First-principles data

With r2SCAN meta-GGA, we obtain for B2 RuAl [Pm-3m] a DOS near EF (about ±0.2 eV) of 0.759 states/eV per atom and a mean Fermi speed of 5.806 10⁵ m/s.
With HSE06@PBE, we obtain for PbFCl-type zirconium oxysulfide (+3% uniaxial strain along [110], other dimensions held) a theoretical band gap of 1.9 eV.
With GGA-PBE, we obtain for Na2LiSbO4 [P-6m2] (+1% biaxial strain in the (0001) plane) a volume of 14 Å³ per atom.
With PBE+U, we obtain for Pb2HfTiO6 [Pmm2] (+1.6% biaxial strain in the (001) plane) an effective mass of electrons of 0.32 mₑ.